First-principles data

C3GeSi3Sn (No. 38) was studied in DFT-PBEsol, where its formation energy equals 0.25 eV per atom.
Within r2SCAN+D3(BJ), As2CdMgO8Sr (No. 146) is found to have a formation energy of -2.06 eV per atom.
Ag2Cl3K (No. 71) was studied in DFT-PBEsol, where its formation energy equals -0.94 eV per atom.
In3GaTeSe2S (Pm) was studied in PET-MAD-S 1.6 (machine-learned potential), where its formation energy equals -0.55 eV per atom.
Within MACE-MPA-0 (machine-learned potential), Pd3Cu2Ge (Cmmm) is found to have a formation energy of -0.29 eV per atom.
Within rVV10, Br4Cs2I2Sn (No. 139) (remark: doubtful: it includes the strain energy of another functional's geometry) is found to have a formation energy of -1.44 eV per atom.
Na8SSe3 (No. 221) was studied in PET-MAD-S 1.6+D3(BJ) (machine-learned potential), where its formation energy equals -1.31 eV per atom.
Within PET-OMAD-S (machine-learned potential), Cu2HgSSe3Si (No. 8) is found to have a formation energy of -0.32 eV per atom.